LDA predicts that Y₆InGaN₈ (C2/m) (+1.6% uniaxial strain along [010]) has an electron effective mass of 0.31 m_e.
SCAN gives cubic perovskite cesium germanium tribromide an electron effective mass of 0.12 m_e.
GGA-PBEsol predicts that HfZr₂TiO₈ (Pm) (+0.5% uniaxial strain along [001]) has an electron effective mass of 1.16 m_e.
GGA-PBEsol gives YTaO₄ (yttrium tantalate) (P4̄m2) (remark: doubtful) an electron effective mass of 0.66 m_e.